First-principles data

ωB97X-D3(BJ) predicts that gaseous WF5(OH)⁻ (doublet, anion of: pentafluoro(hydroxo)tungsten) has a smallest tungsten–fluorine internuclear separation (central atom to ligand) of 1.876 Å, a max. central atom-ligand distance d(W-F) of 1.939 Å, a distance between W and O of 1.937 Å, a smallest ∠(F–W–F) of 87 deg, a largest F–W–F bond angle of 178 deg and a F-W-O bond angle (min.) of 87 deg.
DFT (r2SCAN) gives Y on Si's site in α-quartz SiO2 [P3221] (charge -1) (remark: such values missed their lab check; the frozen core may make Si's shifts 10 to 20% too large) a ΔEB(Si 2p) w.r.t. perfect bulk (initial-state approx., 1 atom, 3.2 Å from defect center) of -1.43 eV and a ΔEB(Si 2p) relative to the perfect crystal (initial state, mean of 3 atoms 3.3 Å from the defect centre) of -1.49 eV.
scalar-relativistic r2SCAN predicts that an isolated pair of neutral Rb and Re atoms (lowest electronic state found) has an energy of the next electron configuration found above the lowest at 1.4 Å separation of 0.12 eV, an energy of the next electron configuration found above the lowest at 1.6 Å separation of 0.07 eV, an energy of the next electron configuration found above the lowest at 1.8 Å separation of 0.49 eV, an energy of the next electron configuration found above the lowest at 2 Å separation of 0.12 eV, an energy of the next electron configuration found above the lowest at 2.2 Å separation of 0.33 eV and an energy of the next electron configuration found above the lowest at 2.4 Å separation of 0.41 eV.
PBE0-D3(BJ)//ωB97X-D3(BJ) predicts that the gas-phase dissociative ionization e⁻ + Ni(dmamp) → Ni⁺ + dmamp + 2 e⁻ (dmamp: 1-dimethylamino-2-methyl-2-propoxo) (remark: not checked against measurements; the double hybrid and the other functionals disagree) has an Eth (thermochemical, 0 K) of 11.24 eV.
r2SCAN+rVV10 predicts that rutile TiO2 codoped with 1 Ca_Ti and 2 Ta_Ti per 8 f.u. (lowest arrangement found, stress-free, space group Cm) (remark: not checked against measurements) has a proportion of the valence band edge derived from oxygen states of 0.99, a Ti weight at the conduction band minimum (CBM) of 0.88, a Ta weight at the conduction band minimum (CBM) of 0.07 and an O weight at the conduction band minimum (CBM) of 0.05.
harmonic transition-state theory on RPBE//rev-vdW-DF2 gives decomposition of adsorbed Mo(PF)F to adsorbed MoF and adsorbed PF on the Mo(110) surface a log₁₀ of the forward rate constant kf (s⁻¹) at 200 °C of 5.6, a log₁₀ of the forward rate constant kf (s⁻¹) at 300 °C of 6.9, a log₁₀ of the forward rate constant kf (s⁻¹) at 400 °C of 7.8 and a log10 of the site-normalized backward rate constant in s⁻¹ at unit coverages, 300 °C of 5.8.
HSE06 (relaxed in HSE06) predicts that an intact N2 molecule in the interstitial space of amorphous In–Ga–Zn oxide (In/Ga/Zn = 4/2/3) (at a site beside a void where it rests at charge 0 as an N2 molecule, with N bonded to no metal, and N bonded to no metal, Fermi level at the conduction band minimum, against N2 gas) (remark: a learned potential made the glass; not checked against measurements; without dispersion; one site in one model) has an E_form, charge state 0 of 1.83 eV.
ωB97M-V/SMD//B3LYP-D4 with no outer waters predicts that [Au(C2H5NO2)(OH)(H2O)2]²⁺ in aqueous solution (square planar, singlet, ligand bound by 1 amine N, protonated at carboxyl O; ligand, in any protonation state: glycinate) has a partial charge on Au from IAO population analysis of 1.47 e, an intrinsic atomic orbital charge on the glycinate ligand of 0.50 e, an intrinsic atomic orbital (IAO) charge of the hydroxo ligand of -0.44 e, a mean IAO partial charge on the H₂O ligands of 0.24 e and an IAO charge on the most positive H of 0.466 e.
ωB97M-V//ωB97X-D3(BJ) gives gaseous Ti(CF3)Cl3 (name: trichloro(trifluoromethyl)titanium) (remark: not checked against measurements) a vertical ionization energy of 11.32 eV, an adiabatic ionisation energy to the rearranged cation of 10.15 eV, a vertical electron affinity of 2.68 eV, an adiabatic electron affinity of 3.30 eV and a VDE (anion) of 3.77 eV.
r2SCAN+rVV10 predicts that (Al, Ga)-codoped ZrO2 in the antipolar Pbca structure (3.12% and 3.12% cation substitution, respectively, with compensating vacancies at 1.56% of O sites) (stress-free, one quasi-random Zr30AlGaO63 cell) (remark: not checked against measurements) has a shortest lattice parameter of the pseudocubic cell of 5.021 Å, a middle pseudocubic lattice parameter of 5.079 Å and a length of the longest pseudocubic cell edge of 5.234 Å.
r2SCAN on r2SCAN+rVV10 geometries gives 2H-WS2 (P63/mmc) substitutionally doped with arsenic to 5.7×10²⁰ cm⁻³ (1.56% of the sulfur sites) (bulk layered crystal, periodic array of neutral dopants, at the undoped r2SCAN+rVV10 lattice, no spin-orbit coupling) (remark: not checked against measurements) a number of free holes per dopant atom of 1.
hybrid DFT (HSE06) gives GeLiRh2 [Fm-3m, cubic] (r2SCAN structure) a ballistic-limit conductance per cross-sectional area, current crossing the (001) plane of 0.693 ×10¹⁵ S/m², a ballistic-limit conductance per cross-sectional area, current crossing the (110) plane of 0.671 ×10¹⁵ S/m² and a ballistic-limit conductance per cross-sectional area, current crossing the (111) plane of 0.680 ×10¹⁵ S/m².
scalar-relativistic r2SCAN predicts that an isolated pair of neutral Li and Au atoms (lowest electronic state found, spin-unrestricted) has a net number of unpaired spins at a separation of 0.125 Å of 2, a net number of unpaired spins at a separation of 0.15 Å of 2, a net number of unpaired spins at a separation of 0.2 Å of 2, a net number of unpaired spins at a separation of 0.25 Å of 2, a net number of unpaired spins at a separation of 0.3 Å of 2 and a net number of unpaired spins at a separation of 0.35 Å of 0.00.
PBE0-D3(BJ)//ωB97X-D3(BJ) predicts that the gas-phase dissociative ionization e⁻ + Rh(hfac)(C2H4) → Rh(hfac)⁺ + C2H4 + 2 e⁻ (hfac: hexafluoroacetylacetonato) (remark: not checked against measurements) has an Eth (thermochemical, 0 K) of 9.86 eV.
HISS gives amorphous InGaZnO4 containing an H_i defect (remark: a learned potential made the glass; the activation energy is too high, to judge by measurements) a standard deviation over samples of the barrier to long-range migration out of the deepest site, charge state +1 of 0.24 eV.
optB88-vdW//r2SCAN+rVV10 predicts that the reaction [C4H3N]H* + Hf(NMe2)4 → [C4H3N]Hf(NMe2)3* + HNMe2 (Hf(NMe2)4 = tetrakis(dimethylamido)hafnium) at a full inhibitor layer of pyrrole (bound by pyrrole → C4H4N* + ½ H2; 4.7 per nm²), less one molecule per cell, on clean W(110) (1.48 nm² cell) (remark: not checked against measurements) has a transition-state energy relative to the separated reactants of -0.82 eV, a surface reaction barrier starting from the adsorbed state of 0.50 eV, a reaction energy from the separated reactants to the adsorbed products of -1.17 eV and a ΔE_rxn (separated reactants → separated products) of -0.93 eV.
RPBE at r2SCAN's lattice predicts that the hydrogen–hydrogen complex (H_i–H_i) in 4H-silicon carbide (4H polytype, charge 0, C3v symmetry, local vibrational mode: the highest of 3, mainly a stretch of H-H) has a harmonic vibrational wavenumber of 3938 cm⁻¹.
HSE06-D3(BJ)//r2SCAN+rVV10 predicts that the reaction N-AlMe2* + NH3 → N-AlMe(NH2)* + CH4 (co-reactant's ligand exchange; following N-H* + AlMe3 → N-AlMe2* + CH4; the grafted Al is bonded to one N and one NH2 of the surface) on NH2- and H-covered AlN(10-10), each outermost Al bearing one NH2 and each outermost N one H (0.93 nm² cell) (remark: r2SCAN+rVV10 missed its lab check on barriers; a higher saddle may lie on the way) has a barrier height referenced to the adsorbed state of 1.72 eV, a transition-state energy relative to the separated reactants of 1.34 eV and a reverse activation energy from the adsorbed products of 1.97 eV.
hybrid DFT (HSE06) gives Hf0.5Zr0.5O2 (polar orthorhombic, Pca2_1) co-doped with Y on 3.12% and Gd on 3.12% of cation sites, with charge-compensating vacancies on 1.56% of the O sublattice (stress-free, one quasi-random Hf15Zr15YGdO63 cell) (remark: not checked against measurements) an a-axis lattice parameter of 5.271 Å, a b-axis lattice constant of 5.063 Å and a c lattice parameter of 5.101 Å.
ωB97M-V/C-PCM//B3LYP-D4 gives the cleavage of the Si–O bond by H3PO4 in water for the SiF3-OGe(OH)3 cluster model of oxidized SiGe (3 further explicit waters, etchant at 1 mol/L, an alternative to the lowest path found, associative path) (remark: this method missed its lab check) a Gibbs free energy of activation ΔG‡ at 25 °C for the greatest climb from the reactants or any previously reached minimum of 58.0 kJ/mol.
r2SCAN+rVV10 predicts that a surface Ru atom (bonded to 9 Ru, and to O and C of the adsorbate; level with the adsorbate-free surface's top heavy atom; one of 2 alike) beside intact adsorbed CoCp(CO)2 on bare Ru(0001) (coverage 0.99 per nm²) (remark: at best metastable, as a reacted form is lower) has a shortest Ru–Ru bond length of 2.56 Å, a maximum bond distance r_max(Ru–Ru) of 2.79 Å, a Ru(surface)-O(adsorbate) bond distance of 2.16 Å and a Ru(surface)-C(adsorbate) bond distance of 2.17 Å.
r2SCAN+rVV10//rev-vdW-DF2 gives the reaction 1/2 [RhCl(CO)2]2(g) + 1/4 Si2H6(g) → Rh(s) + 1/2 SiCl2(g) + 2 CO(g) + 3/4 H2(g) (remark: this method missed its lab check, putting depositions too far uphill) an electronic energy of reaction of 1.76 eV, a Gibbs free energy of reaction at 200 °C and 1 bar partial pressure of each gas of -0.03 eV, a Gibbs free energy of reaction at 300 °C and 1 bar partial pressure of each gas of -0.37 eV and a Gibbs free energy of reaction at 400 °C and 1 bar partial pressure of each gas of -0.71 eV.
ωB97M-V/SMD//B3LYP-D4 predicts that the second transition state in the aqueous cleavage of the Si-Ge bond of Si(OSiH3)(GeH3)2-GeH3 (a cluster model of SiGe under its native oxide) by OH⁻ (3 further explicit waters, etchant at 1 mol/L, associative path; at this point: Si-Ge breaks) has a WBI of the Si–Ge bond to the leaving group of 0.24, an IAO net charge q(Si) of the central atom of 1.06 e and an IAO charge q(Ge) of the leaving atom of -0.30 e.
r2SCAN+rVV10 gives the reaction Sc-O + H2O → Sc-OH + H-O of one molecule with one Sc-O bond in Sc2O3 (amorphous) (at one 2.14 Å bond picked as typical, with the attacked Sc bonded to 6 O, and the leaving O to 4 Sc at angles of 97°, 98° and 118° to the bond, with the molecule beside it, before it reacts) (remark: a learned potential made the glass; other bonds change too) an internuclear distance r between the attacked scandium and the leaving oxygen of 2.20 Å, a distance between the attacked Sc and the O of the molecule of 2.30 Å, a d(O_molecule–H_transferred) of 1.01 Å and an O···H distance (leaving atom to transferred atom) of 1.49 Å.